r2SCAN run on Ga12NiO19 in R-3 (remark: the magnetic order is undecided) finished: magnetic moment = 0.1 μB/atom
r2SCAN run on Cu3LiGe2O6 in C2/m finished: magnetic moment = 0.0 μB/atom
r2SCAN run on AlInAg2Te4 in Pc finished: magnetic moment = 0.0 μB/atom
r2SCAN run on CoFe3Sc2 in P4_332 finished: magnetic moment = 1.1 μB/atom
HSE06 run on copper metagermanate (CuGeO3) in Pmma (remark: the magnetic order is undecided) finished: magnetic moment = 0.0 μB/atom
r2SCAN run on SnSi5 in P-3m1 finished: magnetic moment = 0.0 μB/atom
r2SCAN run on Zr2GaSbO8 in Immm finished: magnetic moment = 0.0 μB/atom
r2SCAN+rVV10 run on Cu2ZnI4 in Cmcm finished: magnetic moment = 0.0 μB/atom
r2SCAN+rVV10 run on In2TiS5 in P-1 finished: magnetic moment = 0.0 μB/atom
r2SCAN+rVV10 run on OsTeSe in P2_1/c finished: magnetic moment = 0.0 μB/atom
rev-vdW-DF2 run on YSnGe in Cmcm finished: magnetic moment = 0.0 μB/atom
PBEsol run on CdAu6Y2 in I4/mmm finished: magnetic moment = 0.0 μB/atom
r2SCAN run on SnAg2Mg in Fm-3m finished: magnetic moment = 0.0 μB/atom
r2SCAN+rVV10 run on BaTeF6 in R-3 finished: magnetic moment = 0.0 μB/atom
rev-vdW-DF2 run on WInN2 in P-6m2 finished: magnetic moment = 0.0 μB/atom
r2SCAN run on Ti2Ac2O7 in Pnma finished: magnetic moment = 0.0 μB/atom
r2SCAN+rVV10 run on CsKMg2H2F4 in I4/mmm finished: magnetic moment = 0.0 μB/atom
r2SCAN+rVV10 run on TlLi3F6 in Pna2_1 finished: magnetic moment = 0.0 μB/atom
r2SCAN run on YCo2B2 in Fddd finished: magnetic moment = 0.0 μB/atom
HSE06 run on ZGP (ZnGeP2) in Pna2_1 finished: magnetic moment = 0.0 μB/atom
r2SCAN run on Sc2Mo3O12 in Pbcn finished: magnetic moment = 0.0 μB/atom
r2SCAN+rVV10 run on Tl4Ca3O9 in C2/m finished: magnetic moment = 0.0 μB/atom
r2SCAN+rVV10 run on Y2BiTe4 in Imma finished: magnetic moment = 0.0 μB/atom
r2SCAN run on Ni7Mn in Fm-3m finished: magnetic moment = 1.1 μB/atom
r2SCAN run on PmMgIr in P21/m (remark: 4f moments left out) finished: magnetic moment = 0.0 μB/atom
r2SCAN+rVV10 run on PdTl2As4Se8 in C2/c finished: magnetic moment = 0.0 μB/atom
r2SCAN run on ZrAsTe in Immm finished: magnetic moment = 0.0 μB/atom
r2SCAN run on In2Nb2N in P6_3/mmc finished: magnetic moment = 0.0 μB/atom
r2SCANh run on Ta2Ti2Cu3O12 in Pn-3 finished: magnetic moment = 0.0 μB/atom
HSE06+D3 run on Pd3P4S2 in Pbca finished: magnetic moment = 0.0 μB/atom
vdW-DF-cx run on PdK2PoSe in Imm2 finished: magnetic moment = 0.0 μB/atom
r2SCAN+rVV10 run on Zn3Ge2Te5 in Cm finished: magnetic moment = 0.0 μB/atom